alpha-quartz SiO₂ in #154, As at the O position (As_O)
functional: DD-RSH-CAM
remark: this method missed its lab check on levels
zero-phonon line for hole capture in charge state -1: 7.28 eV
E_rel (h⁺ capture at q = -1): 1.02 eV
mean energy of the phonons coupled to hole capture by a centre of charge -1: 93 meV
lower bound on the electron–phonon coupling strength (Huang–Rhys S) for hole capture at defect charge -1: 11.0
crossing-point barrier for nonradiative multiphonon hole capture by the center in charge state -1: 9.61 eV
emission peak energy for radiative hole capture in charge state -1: 6.26 eV

4H-SiC(0001), with one OH on each top Si atom, ordered monolayer of the silanetriol C8H20O3Si (O-H* + R-Si(OH)3 → O-Si(OH)2R* + H2O, R = octyl), 4.88 molecules per nm², 2 per cell
functional: r2SCAN+rVV10 on rev-vdW-DF2 geometries
remark: not checked against measurements; on the hexagonally stacked one of this polytype's two terraces; the silanes aren't cross-linked
grafting energy per molecule from the vapour onto the ungrafted surface (favourable when negative): -0.46 eV

interstitial O in amorphous In-Ga-Zn oxide (In:Ga:Zn = 3:2:1), at a site where it rests at charge 0 as a peroxide ion, with O bonded to Ga at 1.89 Å, Ga at 2.06 Å, and O bonded to Ga at 2.08 Å, In at 2.15 Å, In at 2.34 Å, Fermi level at the conduction band minimum, against ½O2
functional: HSE06
remark: a learned potential made the glass; not checked against measurements, and a related check on crystals missed; one site in one model
formation energy in charge state 0: 0.94 eV
formation energy in charge state -2: -0.36 eV

bare (100) face of TiN, reaction Mo(PhEt)2 → Mo(PhEt)* + PhEt* (Mo(PhEt)2 = bis(ethylbenzene)molybdenum) at a full inhibitor layer of butylphosphonic acid (bound by BuPO3H2 → PC4H10O3* + ½ H2; 5.6 per nm²), less one molecule per cell,, 1.78 nm² cell, gas at 10 Pa
functional: transition-state theory on optB88-vdW//r2SCAN+rVV10
remark: not checked against measurements; a structure isn't fully relaxed; a surface atom is drawn up, over an unknown barrier; from a constrained structure, not a true saddle; its electronic state is in doubt; the top may be a constrained point on the way into the layer; with estimated vibrations
log10 of the surface reaction rate constant relative to the adsorbed state, k in s⁻¹, T = 250 °C: -65.6

CH₃C(CH₃)NH/Mo(111) adsorption system
functional: detailed balance with unit sticking on optB88-vdW//rev-vdW-DF2
remark: the same calculation in rev-vdW-DF2 missed its lab check on binding energies
log₁₀ of the desorption rate coefficient in s⁻¹ at 200 °C: -3.7
log₁₀ of the desorption rate coefficient in s⁻¹ at 300 °C: 0.1
log₁₀ of the desorption rate coefficient in s⁻¹ at 400 °C: 2.7

O-doped InP (F-43m, 3.1×10²⁰ cm⁻³, 1.56% of P sites substituted), periodic array of neutral dopants, at the undoped r2SCAN+rVV10 lattice, no spin-orbit coupling
functional: TASK on r2SCAN geometries
remark: not checked against measurements; its carriers are neither clearly free nor bound
calculated ⟨E⟩ − E_v of the majority-spin impurity band in the bandgap: 1.20 eV
calculated E_bottom(in-gap impurity band, majority spin) − E_V: 0.79 eV
calculated top of the spin-up (majority) in-gap impurity band, referenced to the valence band top: 1.30 eV
fractional occupancy f of the majority-spin impurity band within the gap: 96 %
O character of the majority-spin in-gap impurity band: 8 %
percentage of the dopant-induced majority-spin band in the gap residing on the atoms next to oxygen: 36 %

amorphous HfO2 with 6.7 OH per nm², C atom (bonded to 3 F and C; C-F 1.33 to 1.35 Å, C-C 1.54 Å) of intact adsorbed hexafluoroacetylacetone (enol), coverage 0.84 per nm²
functional: HSE06 ΔSCF on r2SCAN+rVV10 geometries
remark: its lab check passed, but had no case like this; one small patch, and a learned potential made the glass; at best metastable, as a reacted form is lower; a bond of the surface opens
E_B(C 1s) (adsorbate-free surface E_vac = 0, calibrated to one experimental line): 297.41 eV

amorphous InGaZnO₄ generated with a cooling rate of 3 K/ps, O atom (bonded to 2 Ga and 2 Zn; to 1 In, 1 Ga and 1 Zn without the defect; 2.33 Å from the defect) at interstitial H (charge -1; as a hydroxyl; nearest metals Ga at 2.4 Å, In at 2.6 Å, Ga at 2.7 Å, Ga at 2.9 Å and Zn at 3.1 Å)
functional: LAK on r2SCAN geometries
remark: such values missed their lab check; a learned potential made the glass; metals trap two of the electrons, and in HSE06 such forms are almost never as stable as charge +1; the sign means little, as η is near 1
¹⁷O quadrupole coupling C_Q (eQV_zz/h): 1.84 MHz

adsorbate-free GaN(11-20), reaction SiH4(g) → SiH3* + H* (dissociative adsorption; SiH3 goes to the N atom and H to the Ga atom) at two bonded surface atoms (bare Ga and bare N), 1.14 nm² cell
functional: r2SCAN+rVV10
d(Si–N) at the TS (bond formed): 1.93 Å
d(H–Ga) at the TS (bond formed): 2.13 Å
TS bond length of the Si–H bond that is cleaved: 1.58 Å
lower bound on the imaginary frequency of the transition state: 161 1/cm

oxidative addition reaction Ir(acac)(CO)₂ + SiH₄ → IrH(SiH₃)(acac)(CO)₂ in the gas phase, acac: acetylacetonate
functional: PW6B95-D3(BJ)//ωB97X-D3(BJ)
remark: the same calculation in ωB97M-V missed its lab check on activation energies
ΔH‡ (298 K, singlet path, vs. separated reactants): 62.7 kJ/mol

isolated system of one neutral sulfur atom and one neutral lutetium atom, lowest electronic state found, relative to the separate atoms
functional: scalar-relativistic ωB97M-V
remark: not checked against measurements
interatomic potential at 1.2 Å: 49.98 eV
interatomic potential at 1.3 Å: 32.03 eV
interatomic potential at 1.4 Å: 20.16 eV
interatomic potential at 1.5 Å: 11.92 eV
interatomic potential at 1.6 Å: 5.999 eV
interatomic potential at 1.8 Å: -1.056 eV

Si(111)(2×2) + 7.8 H/nm², adsorbed on the bare adatom–rest-atom surface, 1.53 nm² cell
functional: RPBE//r2SCAN+rVV10
remark: a rebuilt layer, which a real surface needn't reach; r2SCAN+rVV10 missed its lab check on level shifts
vacuum level shift relative to the unmodified surface, referenced to the electrostatic potential deep in the slab: -0.22 eV